First-principles data

Calculations on tetragonal strontium disulfide (SrS2) (No. 140) (at 1.5 GPa) with PBEsol yield a computed Eg (direct) of 1.790 eV.
Calculations on LaPdO4 (P-1) with r²SCAN yield a bulk modulus B of 98 GPa.
With r2SCAN+rVV10, we obtain for tetragonal PdNiSn4 (No. 123) an atomic volume of 21.1 A^3/atom.
With MGGAC, we obtain for NaAg4Br5 (I4/mmm) (-0.8% biaxial strain in the (001) plane) a computed energy gap of 1.93 eV.
Calculations on cubic Ba2Sb (No. 225) with rev-vdW-DF2 yield a ΔHf of -0.88 eV per atom.
Calculations on orthorhombic WV3N4 (No. 35) with PBEsol yield a mean density of states in a window of roughly ±0.2 eV centred on EF of 0.330 states/eV per atom, an isotropic shear modulus μ (Hill approximation) of 279.3 GPa, a modulus of elasticity (Hill average) of 670.9 GPa, a Poisson's ratio (Voigt–Reuss–Hill average) of 0.201, a longitudinal acoustic velocity (polycrystalline average) of 8.970 km s⁻¹ and a shear sound speed (polycrystalline) of 5.487 km s⁻¹.
With r2SCAN0, we obtain for cubic ScNiAs (No. 216) (-1.5% biaxial strain in the (001) plane) a computed Eg (direct) of 2.209 eV.
Calculations on trigonal Ca2MgO3 (No. 164) with N12 yield a ΘD (elastic) of 683.4 K.